Computed values

Within PBE0-D3(BJ), the gas-phase reaction AlBr3(PH3) → AlBr3 + PH3 is found to have an Al-P bond distance to the departing ligand in the reactant complex of 2.465 Å, a summed Wiberg-Mayer bond order to the departing ligand of 0.54, a relaxed force constant of the dissociating bond of 80 N/m, a Bader fragment charge of the leaving ligand before dissociation of 0.04 e and a De to unrelaxed fragments of 122 kJ mol⁻¹.

Within PBE0-D3(BJ), the gas-phase reaction AlF3(PH3) → AlF3 + PH3 is found to have an Al-P bond distance to the departing ligand in the reactant complex of 2.490 Å, a summed Wiberg-Mayer bond order to the departing ligand of 0.50, a relaxed force constant of the dissociating bond of 77 N/m, a Bader fragment charge of the leaving ligand before dissociation of 0.08 e and a De to unrelaxed fragments of 125 kJ mol⁻¹.